amorphous InGaZnO4 of low density (4.75 g/cm³), Zn atom (bonded to 5 O at 1.98 to 2.22 Å), defect-free, quenched sample 6 / LAK on r²SCAN geometries (remark: such values missed their lab check; a learned potential made the glass) / quadrupole coupling C_Q of ⁶⁷Zn 17.7 MHz